## hexagonal NiTiC (P-62m), silicon substituting for carbon (next to 3 Ni and 6 Ti), 1 out of 9
r2SCAN meta-GGA results
substitutional energy: 0.44 eV

## orthorhombic AlFe₂CrB₄ (Pmmm), germanium substituting for aluminum, 1 out of 4
HSE06 hybrid DFT results
remark: doubtful: it includes the strain energy of another functional's geometry
substitutional energy: 1.17 eV

## pyrite-type PbO₂ (Pa-3), indium substituting for lead, 1 out of 8
r2SCAN meta-GGA results
substitutional energy: -0.32 eV

## γ-WO₃, rhenium substituting for tungsten (site 1 of 2), 1 out of 8
AM05 results
remark: doubtful: it includes the strain energy of another functional's geometry
substitutional energy: 2.21 eV